{"formula": "CoNiZn2", "sg": "#123", "xc": "HSE06", "Debye temperature derived from elastic moduli [K]": 447.3}
{"formula": "NbVFe", "sg": "#74", "xc": "GGA-PBEsol", "Debye temperature derived from elastic moduli [K]": 416.8}
{"formula": "ScZrN2", "sg": "R-3m", "xc": "GGA-PBEsol", "Debye temperature derived from elastic moduli [K]": 790.6}
{"formula": "BaCaZn", "sg": "#107", "xc": "GGA-PBEsol", "Debye temperature derived from elastic moduli [K]": 190.7}
{"formula": "TlHSiF6", "sg": "P1", "xc": "GGA-PBEsol", "Debye temperature derived from elastic moduli [K]": 129.9}
{"formula": "KTlS", "sg": "#156", "xc": "GGA-PBEsol", "Debye temperature derived from elastic moduli [K]": 139.6}
{"formula": "Sc4PdAg", "sg": "#65", "xc": "GGA-PBEsol", "Debye temperature derived from elastic moduli [K]": 265.7}
{"formula": "LaTeF", "sg": "#194", "xc": "AM05", "Debye temperature derived from elastic moduli [K]": 276.1}